First-principles data

DFT (PBEsol) run on orthorhombic Sc4C2As (Cmcm) (remark: the magnetic order is undecided) finished: net magnetic moment μ = 0.11 Bohr magnetons per atom
r2SCAN meta-GGA run on monoclinic U3HfN4 (P2/c) finished: net magnetic moment μ = 0.66 Bohr magnetons per atom
HSE06 hybrid DFT run on tetragonal PbCd16Zn15Se32 (I-4m2) finished: net magnetic moment μ = 0.00 Bohr magnetons per atom
r2SCAN meta-GGA run on orthorhombic Sr2Au3Ge5 (Ibam) finished: net magnetic moment μ = 0.00 Bohr magnetons per atom